Relaxed structures from a DFT study of C on In's site at the In core of the 30° Shockley partial in InP (F-43m)

They can include metastable forms and reference structures, such as a clean host or a free molecule. Learned potentials proposed many of the starting structures, and made any amorphous part.

The defect in the dipole's cell (CIn287P288, net moment 1 μB), relaxed in r2SCAN:
576
Lattice="22.3452 -20.4671 0.9988 21.172 20.4671 -0.9253 0 0 16.707" pbc="T T T"
P 13.002 9.812 -0.398
In 29.918 10.61 -0.353
In 27.551 7.208 -0.253
P 27.515 9.765 -0.259
In 15.42 10.69 -0.288
P 15.432 13.265 -0.286
P 17.892 6.405 -0.22
P 25.143 6.369 -0.187
In 20.315 7.237 -0.183
P 20.28 9.794 -0.203
In 22.697 10.632 -0.201
P 22.695 13.189 -0.165
In 25.103 14.032 -0.202
In 17.869 14.076 -0.186
P 22.811 2.969 -0.092
In 25.221 3.811 -0.118
In 17.97 3.85 -0.143
P 17.932 16.637 -0.106
P 25.127 16.589 -0.119
In 20.366 17.485 -0.072
In 15.861 0.45 0.043
In 22.94 0.415 0.049
P 13.524 -0.478 0.143
P 20.531 -0.428 0.056
P 18.285 -3.834 0.21
In 20.693 -2.982 0.18
In 13.546 -3.036 0.293
In 27.965 -3.003 0.26
P 30.522 -7.224 0.406
P 32.949 -3.725 0.388
In 11.175 -6.578 0.477
In 32.933 -6.295 0.502
P 11.225 -4.06 0.491
P 8.74 -7.31 0.613
In 6.346 -3.015 0.735
In 35.382 -2.905 0.841
P 6.393 -0.449 0.872
In 4.06 0.467 0.991
P 42.896 -0.42 1.069
In 40.482 0.437 1.111
P 4.415 3.002 1.243
P 35.596 -0.378 1.265
In 6.865 3.835 1.306
P 6.926 6.391 1.424
In 35.916 3.9 1.506
P 35.965 6.444 1.543
P 9.978 -0.642 1.632
In 9.362 7.213 1.623
In 31.193 7.162 1.611
P 11.896 2.927 1.722
P 33.535 3.066 1.652
P 31.151 9.735 1.687
In 11.79 10.689 1.675
P 14.244 6.399 1.771
P 28.779 6.354 1.813
P 16.639 9.824 1.814
In 26.314 10.618 1.836
In 14.305 3.84 1.852
In 28.856 3.793 1.875
P 21.525 6.383 1.914
In 23.941 7.221 1.902
In 16.664 7.26 1.852
P 23.903 9.779 1.884
In 19.065 10.655 1.878
P 19.074 13.216 1.907
P 26.304 13.176 1.871
In 21.494 14.056 1.927
P 31.214 -0.464 2.043
P 19.184 2.986 1.968
P 26.441 2.962 1.971
In 21.601 3.826 1.987
P 21.549 16.616 2.014
In 23.966 17.471 1.991
P 24.161 -0.442 2.146
In 12.245 0.414 2.144
In 26.561 0.409 2.129
In 21.936 -16.616 2.237
P 16.948 -0.422 2.195
In 19.351 0.435 2.153
P 19.526 -17.476 2.279
P 22.005 -14.058 2.326
In 24.422 -13.209 2.338
In 21.987 -6.389 2.345
P 21.915 -3.834 2.275
In 17.096 -2.978 2.304
In 24.33 -2.993 2.29
In 33.479 0.614 2.346
In 17.196 -13.188 2.386
P 24.442 -10.651 2.373
P 17.197 -10.636 2.419
In 19.605 -9.789 2.372
In 26.863 -9.807 2.423
P 26.847 -7.251 2.395
P 19.575 -7.234 2.359
In 14.746 -6.413 2.442
P 14.704 -3.853 2.407
P 29.219 -3.845 2.379
In 31.64 -2.949 2.426
In 12.371 -9.848 2.544
In 29.269 -6.396 2.475
In 9.961 -3.11 2.474
P 31.726 -10.679 2.57
P 12.354 -7.293 2.597
P 34.152 -7.205 2.612
In 7.536 -6.455 2.709
In 36.583 -6.374 2.824
P 7.56 -3.9 2.772
In 7.826 0.426 2.803
P 36.639 -3.816 2.907
In 39.086 -2.992 3.006
P 2.947 -0.434 3.088
In 0.549 0.439 3.134
P 39.353 -0.444 3.22
In 36.965 0.392 3.331
P 8.141 2.927 3.377
P 37.101 2.972 3.548
In 34.775 7.27 3.65
In 10.597 3.731 3.75
P 10.586 6.316 3.734
In 32.376 3.961 3.763
P 32.355 6.488 3.762
In 13 7.228 3.842
P 13.001 9.802 3.783
In 29.948 10.6 3.792
In 27.578 7.215 3.909
P 27.534 9.773 3.908
In 15.424 10.66 3.905
P 15.442 13.224 3.928
P 15.528 2.981 3.979
P 30.038 2.952 3.977
In 17.954 3.837 4.038
P 17.882 6.398 3.956
P 25.165 6.375 3.984
In 20.306 7.236 3.993
P 20.279 9.796 3.968
In 22.698 10.639 3.973
P 22.706 13.2 4.005
In 25.12 14.049 3.971
In 17.869 14.059 4.006
P 22.827 2.976 4.083
In 25.236 3.817 4.054
P 17.929 16.617 4.103
P 25.182 16.613 4.051
In 20.353 17.472 4.118
P 20.587 -0.426 4.232
In 15.662 0.434 4.245
In 22.987 0.424 4.233
In 30.125 0.375 4.186
P 23.13 -17.473 4.322
In 25.553 -16.612 4.334
P 27.731 -0.454 4.253
In 18.319 -16.617 4.376
P 25.631 -14.055 4.431
In 20.799 -13.202 4.421
P 23.202 -7.238 4.441
P 18.313 -3.833 4.386
P 25.556 -3.844 4.396
In 20.715 -2.98 4.359
In 27.978 -2.998 4.442
P 13.222 -0.434 4.37
P 18.391 -14.056 4.459
In 28.056 -13.207 4.503
P 20.811 -10.643 4.458
P 28.09 -10.645 4.523
In 15.999 -9.796 4.519
In 23.226 -9.795 4.457
P 15.972 -7.244 4.515
In 18.374 -6.387 4.451
In 25.622 -6.399 4.472
In 13.472 -2.987 4.473
P 13.601 -10.656 4.61
In 30.517 -9.791 4.639
P 30.528 -7.22 4.582
P 32.979 -3.723 4.572
In 11.113 -6.375 4.658
In 32.946 -6.304 4.676
P 11.057 -3.78 4.683
P 8.742 -7.301 4.776
In 6.431 -3.009 4.901
In 35.445 -2.958 5.019
P 6.73 -0.446 4.992
In 4.282 0.425 5.123
In 33.589 0.632 5.143
P 42.87 -0.435 5.282
In 40.481 0.439 5.357
P 4.452 2.98 5.402
P 35.849 -0.461 5.479
In 6.889 3.818 5.461
P 6.936 6.381 5.586
In 35.957 3.905 5.652
P 35.985 6.452 5.723
P 33.576 3.098 5.825
In 9.366 7.214 5.792
P 11.844 2.892 5.93
In 31.154 7.272 5.88
P 31.137 9.817 5.897
In 11.791 10.69 5.851
In 14.275 3.808 6.042
In 28.829 3.818 6.049
P 14.229 6.374 5.954
P 28.769 6.378 6.004
In 16.654 7.24 6.035
P 16.639 9.804 6.006
In 26.319 10.61 6.006
P 26.3 13.167 6.048
P 19.194 2.992 6.139
P 21.531 6.387 6.084
In 23.948 7.221 6.07
P 23.905 9.779 6.056
In 19.066 10.64 6.057
P 19.084 13.2 6.089
In 21.502 14.05 6.102
P 26.432 2.966 6.157
In 21.611 3.831 6.159
P 21.563 16.609 6.186
In 23.977 17.476 6.151
P 16.971 -0.425 6.292
P 24.182 -0.433 6.345
P 31.489 -0.368 6.27
In 19.367 0.44 6.289
In 26.588 0.414 6.349
In 21.928 -16.609 6.415
P 19.518 -17.47 6.453
P 22.006 -14.051 6.503
In 24.42 -13.194 6.516
P 24.447 -10.636 6.549
P 19.581 -7.227 6.544
In 21.993 -6.383 6.527
P 14.708 -3.851 6.534
P 21.925 -3.827 6.461
In 17.099 -2.978 6.46
In 24.34 -2.986 6.471
In 17.213 -13.179 6.561
P 17.206 -10.626 6.603
In 19.614 -9.782 6.553
In 26.87 -9.79 6.602
P 26.864 -7.23 6.571
In 14.756 -6.407 6.601
In 29.288 -6.371 6.649
P 29.257 -3.81 6.552
In 31.679 -2.898 6.601
In 12.102 0.405 6.565
P 31.728 -10.678 6.746
In 12.377 -9.826 6.689
P 12.359 -7.277 6.691
P 34.152 -7.202 6.796
In 7.536 -6.48 6.888
In 9.924 -3.11 6.911
In 36.585 -6.381 7.023
P 7.529 -3.926 6.987
P 36.635 -3.822 7.13
In 39.074 -2.977 7.201
P 3.004 -0.428 7.183
In 7.677 0.444 7.227
In 0.61 0.441 7.265
P 39.298 -0.424 7.455
In 36.905 0.483 7.603
P 8.094 2.964 7.579
P 9.93 -0.634 7.737
P 37.113 3.031 7.733
In 34.768 7.29 7.819
In 10.563 3.751 7.946
In 32.378 3.88 7.921
P 10.577 6.331 7.913
P 32.371 6.436 7.947
In 12.997 7.234 8.02
P 13.002 9.808 7.961
In 29.919 10.616 8.004
P 17.893 6.407 8.134
In 27.56 7.21 8.101
P 20.282 9.795 8.148
P 27.518 9.767 8.093
In 22.7 10.632 8.149
In 15.425 10.665 8.091
P 15.446 13.232 8.124
In 25.107 14.03 8.147
P 15.557 2.988 8.152
P 30.017 2.998 8.16
In 25.23 3.818 8.241
In 17.97 3.853 8.209
P 25.15 6.374 8.166
In 20.316 7.239 8.168
P 22.697 13.189 8.186
In 17.88 14.056 8.181
P 25.127 16.587 8.232
P 22.819 2.975 8.262
P 17.95 16.614 8.274
In 20.379 17.474 8.295
P 20.548 -0.417 8.412
P 27.871 -0.418 8.424
In 22.961 0.421 8.414
In 15.857 0.453 8.396
In 30.289 0.463 8.369
P 23.155 -17.47 8.481
In 25.575 -16.61 8.49
In 20.703 -2.971 8.535
P 13.521 -0.475 8.495
In 18.346 -16.604 8.56
P 25.64 -14.052 8.596
P 18.405 -14.046 8.637
In 20.812 -13.193 8.601
P 20.824 -10.635 8.636
In 23.238 -9.785 8.637
P 23.219 -7.228 8.618
In 18.364 -6.378 8.629
In 25.638 -6.381 8.648
P 18.294 -3.821 8.564
P 25.582 -3.824 8.57
In 13.545 -3.032 8.647
In 28.004 -2.97 8.615
In 28.067 -13.214 8.669
P 28.094 -10.648 8.697
In 15.988 -9.785 8.695
P 15.955 -7.229 8.696
P 13.578 -10.623 8.787
In 30.519 -9.788 8.815
P 30.526 -7.214 8.76
In 11.176 -6.573 8.831
P 11.225 -4.056 8.844
P 32.962 -3.715 8.758
In 32.941 -6.296 8.856
P 8.741 -7.305 8.966
In 6.348 -3.02 9.084
In 35.406 -2.906 9.207
P 6.393 -0.453 9.224
In 4.061 0.468 9.343
P 42.969 -0.436 9.445
In 40.578 0.434 9.502
P 4.415 3.003 9.594
P 35.63 -0.369 9.66
In 6.866 3.837 9.658
In 35.964 3.924 9.843
P 6.927 6.394 9.776
P 35.988 6.466 9.888
P 9.976 -0.641 9.981
P 33.568 3.136 10.01
In 9.364 7.218 9.976
In 11.792 10.699 10.029
P 11.895 2.928 10.076
P 14.244 6.398 10.126
In 31.166 7.244 10.055
P 31.141 9.797 10.079
In 14.304 3.839 10.207
P 28.771 6.379 10.189
In 16.668 7.251 10.213
P 16.647 9.812 10.186
P 23.904 9.782 10.236
In 19.072 10.647 10.237
In 26.315 10.621 10.189
P 26.306 13.178 10.223
P 19.183 2.989 10.319
P 26.44 2.969 10.335
In 21.6 3.83 10.337
In 28.84 3.819 10.275
P 21.525 6.386 10.265
In 23.94 7.225 10.253
P 19.086 13.207 10.273
In 21.504 14.049 10.286
In 23.975 17.469 10.348
P 21.561 16.608 10.378
P 16.945 -0.418 10.546
P 24.214 -0.426 10.497
In 12.242 0.414 10.497
In 19.347 0.438 10.5
In 26.633 0.416 10.498
P 19.568 -17.474 10.615
In 21.968 -16.608 10.583
P 21.932 -3.822 10.626
In 24.348 -2.978 10.643
P 31.4 -0.38 10.555
P 22.02 -14.05 10.68
In 17.22 -13.172 10.733
In 24.434 -13.198 10.691
P 24.452 -10.639 10.727
In 19.618 -9.777 10.724
P 19.586 -7.223 10.711
P 26.862 -7.23 10.75
In 21.999 -6.377 10.698
P 29.238 -3.808 10.737
In 17.098 -2.972 10.657
P 17.21 -10.621 10.77
In 26.873 -9.79 10.776
In 14.749 -6.402 10.797
In 29.283 -6.367 10.828
P 14.705 -3.844 10.761
In 9.961 -3.108 10.827
In 31.658 -2.916 10.798
P 31.728 -10.672 10.924
In 12.375 -9.824 10.909
In 33.637 0.753 10.873
P 12.355 -7.273 10.956
P 34.15 -7.189 10.975
In 7.538 -6.453 11.064
P 7.56 -3.898 11.125
In 36.571 -6.335 11.201
In 7.825 0.428 11.154
P 36.607 -3.759 11.318
In 39.082 -3.008 11.37
P 2.971 -0.437 11.452
In 0.582 0.442 11.512
P 39.412 -0.465 11.593
In 37.065 0.427 11.657
P 8.14 2.929 11.73
P 37.201 2.996 11.849
In 34.781 7.269 11.992
In 10.596 3.734 12.103
In 32.396 3.927 12.121
P 10.588 6.319 12.087
P 13.003 9.808 12.135
P 32.373 6.455 12.152
In 13.002 7.232 12.195
In 29.935 10.626 12.181
P 15.527 2.981 12.332
P 17.885 6.391 12.314
P 25.153 6.379 12.34
In 20.308 7.232 12.348
In 27.56 7.23 12.276
P 20.284 9.792 12.326
P 27.526 9.787 12.27
In 22.701 10.636 12.329
In 15.422 10.673 12.262
P 15.441 13.244 12.284
In 25.124 14.049 12.327
P 22.816 2.976 12.432
P 30.048 2.959 12.352
In 17.954 3.832 12.392
In 25.223 3.822 12.411
P 22.713 13.197 12.364
In 17.874 14.061 12.364
P 25.189 16.612 12.409
P 17.93 16.618 12.466
In 20.355 17.472 12.474
P 20.582 -0.428 12.573
P 27.817 -0.423 12.621
In 15.659 0.434 12.597
In 22.98 0.424 12.561
P 23.141 -17.468 12.681
In 18.398 -16.591 12.71
In 25.562 -16.608 12.69
P 18.314 -3.834 12.737
P 25.569 -3.83 12.748
In 20.716 -2.981 12.708
P 13.219 -0.433 12.724
In 30.251 0.389 12.722
P 25.636 -14.051 12.785
P 18.414 -14.037 12.808
In 20.819 -13.186 12.775
P 20.821 -10.63 12.812
In 23.236 -9.784 12.812
P 23.211 -7.228 12.795
In 18.374 -6.388 12.802
In 25.632 -6.385 12.828
In 13.472 -2.985 12.829
In 27.989 -2.97 12.81
In 28.06 -13.202 12.856
P 28.093 -10.64 12.876
In 16.001 -9.797 12.87
P 15.972 -7.246 12.868
P 30.522 -7.211 12.936
P 13.602 -10.658 12.964
In 30.518 -9.783 12.992
In 11.112 -6.369 13.019
In 32.934 -6.29 13.038
P 11.056 -3.775 13.039
P 32.9 -3.71 12.954
P 8.737 -7.282 13.145
C 34.202 1.07 13.078
In 6.435 -3.007 13.256
In 35.276 -2.758 13.327
P 6.739 -0.444 13.349
In 4.294 0.427 13.487
P 42.874 -0.435 13.645
P 35.464 -0.069 13.665
In 40.491 0.455 13.732
P 4.453 2.983 13.762
In 6.891 3.821 13.816
P 33.77 2.642 13.877
In 36.02 3.869 13.942
P 6.939 6.384 13.94
P 35.97 6.411 14.059
In 9.369 7.22 14.144
In 11.795 10.703 14.203
P 11.845 2.893 14.284
P 14.23 6.375 14.306
In 31.161 7.238 14.257
P 31.138 9.79 14.259
In 14.276 3.809 14.395
In 28.818 3.827 14.408
P 21.526 6.382 14.441
P 28.759 6.385 14.359
In 16.655 7.24 14.388
In 23.94 7.221 14.428
P 16.642 9.805 14.353
P 23.901 9.778 14.414
In 19.068 10.641 14.411
In 26.311 10.615 14.368
P 19.088 13.201 14.444
P 26.297 13.17 14.408
P 19.189 2.985 14.493
P 26.419 2.964 14.503
In 21.605 3.826 14.513
In 21.505 14.051 14.457
P 21.567 16.61 14.541
In 23.98 17.477 14.506
P 16.967 -0.43 14.643
In 19.363 0.433 14.636
P 24.142 -0.443 14.676
P 31.696 -0.257 14.72
In 26.538 0.406 14.657
P 19.531 -17.458 14.816
In 21.942 -16.604 14.777
P 21.915 -3.836 14.812
In 17.096 -2.984 14.813
In 24.33 -2.994 14.821
P 22.01 -14.047 14.86
In 17.204 -13.202 14.909
In 24.424 -13.192 14.871
P 24.448 -10.636 14.903
In 19.604 -9.793 14.906
P 19.573 -7.237 14.896
P 26.863 -7.232 14.927
In 21.986 -6.391 14.879
P 14.705 -3.859 14.888
P 29.247 -3.808 14.915
In 12.104 0.407 14.92
P 17.195 -10.646 14.953
In 12.373 -9.84 15.047
In 26.87 -9.79 14.956
P 12.357 -7.29 15.046
In 14.753 -6.415 14.955
In 29.286 -6.364 15.008
In 31.626 -2.771 14.983
P 31.732 -10.671 15.096
P 34.15 -7.187 15.145
In 7.53 -6.468 15.253
In 36.557 -6.284 15.329
P 7.528 -3.917 15.347
In 9.925 -3.107 15.268
P 36.574 -3.689 15.395
In 39.045 -2.941 15.535
P 3.001 -0.427 15.54
In 0.606 0.441 15.628
In 7.683 0.446 15.584
P 39.154 -0.38 15.747
In 36.731 0.551 15.879
P 8.096 2.966 15.934
P 9.933 -0.633 16.095
P 37.097 3.069 16.094
In 32.439 3.55 16.144
P 32.398 6.207 16.221
In 34.739 7.224 16.164
In 10.565 3.754 16.299
P 10.579 6.334 16.265
In 12.998 7.237 16.371
P 29.996 2.909 16.469
P 15.557 2.985 16.505
In 30.118 0.332 16.569
P 23.149 -17.471 16.849
In 25.57 -16.611 16.85
P 27.716 -0.468 16.754
In 18.341 -16.597 16.92
P 25.547 -3.853 16.926
P 25.637 -14.055 16.952
P 18.394 -14.043 16.993
In 20.803 -13.197 16.954
In 28.065 -13.218 17.024
P 28.092 -10.654 17.05
P 20.814 -10.641 16.99
In 15.971 -9.815 17.047
In 23.228 -9.797 16.99
P 15.945 -7.254 17.048
P 23.202 -7.243 16.971
In 18.352 -6.393 16.982
In 25.621 -6.403 17.002
P 13.566 -10.678 17.134
In 30.517 -9.794 17.167
